ordered In₀.₁₂₅Al₀.₈₇₅N in Cm, no. 8, Gd_In, ordered phase of the alloy by HSE06 → closest gadolinium–nitrogen distance, charge state +1 2.15 Å, Gd displacement from the ideal lattice site, charge state +1 0.15 Å, closest gadolinium–nitrogen distance, charge state 0 2.17 Å, Gd displacement from the ideal lattice site, charge state 0 0.03 Å
Si₂CN₄ in Aea2, no. 41, Gd_Si by DD-RSH-CAM → closest gadolinium–nitrogen distance, charge state +3 2.21 Å, Gd displacement from the ideal lattice site, charge state +3 2.30 Å, closest gadolinium–nitrogen distance, charge state 0 2.22 Å, Gd displacement from the ideal lattice site, charge state 0 0.97 Å, closest gadolinium–nitrogen distance, charge state -1 2.23 Å, Gd displacement from the ideal lattice site, charge state -1 0.68 Å